Computed values

crystal; system; theory; remark; initial-state Ga 1s binding-energy shift (relative to its element's mean in the defect-free film) [eV]; initial-state Ga 1s binding-energy shift (relative to the same atom without the defect) [eV]
Ga2O3 (amorphous); "Ga atom (bonded to 4 O; 3.69 Å from the defect) at an O vacancy with one H 2.5 Å away (charge -1; as H on metal; the missing O was bonded to 3 Ga; the metals nearest to the vacant site are Ga at 1.1 Å, Ga at 1.6 Å, Ga at 2.5 Å, Ga at 3.1 Å and Ga at 3.4 Å)"; r²SCAN; "not checked against measurements; a learned potential made the glass; metals trap two of the electrons; without the cell's charged background, about 0.2 eV higher per unit of positive charge; with the core hole its sign may differ"; 0.21; 0.02